HfFe4Si2 in P42/mnm by PBE -> atomic volume 12.7 Å^3/atom
LaMnCuGe2 in Cccm by r2SCAN -> formation energy per atom -0.60 eV per atom
Pd2BaP2 in P4/mmm by r2SCAN -> formation energy per atom -0.90 eV per atom
InFeK2O4 in I-4 by r2SCAN+rVV10 -> atomic volume 16.4 Å^3/atom
LiSbF6 in R-3 by r2SCAN -> K_0 19 GPa
MoTaSr2O6 in P21/c by r2SCAN -> formation energy per atom -2.98 eV per atom
MnS2 in R-3m by r2SCAN+rVV10 -> max. atomic moment 3.00 Bohr magnetons, saturation magnetic polarisation J_s 0.00 T, energy of the lowest non-ferromagnetic order relative to the ferromagnetic state -1.8 meV per magnetic atom; vs measured: MnS2 (pyrite, Pa-3): ordered moment = 5 μB (for Mn)
Ti2K2O5 in C2/m by r2SCAN+rVV10 -> density 3.05 g/cm3, formation energy ΔE_cp relative to the most competing phases 12 meV per atom, E_coh per atom 5.83 eV per atom